derived from Berry phases for the Born charges (r²SCAN+U) predicts that Ca$_4$CrV$_3$O$_{12}$ in P$\bar{1}$ has a maximum principal-axis Born charge Z* for V of 10.25 e. derived from Berry phases for the Born charges (r²SCAN+U) predicts that Ca4CrRhV2O12 in P-1 has a maximum principal-axis Born charge Z* for V of 10.82 e.